At the rev-vdW-DF2 level, HCO adsorbed on Mo(110) precovered with 8.9 Cl per nm² (1.12 nm² cell) shows a shortest bond from adsorbate C to surface Mo of 2.14 Å, a shortest bond from adsorbate O to surface Mo of 2.06 Å, a C-H bond length within the adsorbate of 1.10 Å and a C-O bond length within the adsorbate of 1.41 Å.